| Compound | Symmetry | Theory | Magnetization M [Bohr magnetons per atom] |
|---|---|---|---|
| Zn3O2Se | P21 | r²SCAN+rVV10 | 0.00 |
| molybdenum trisulfide | P1 | r²SCAN+rVV10 | 0.00 |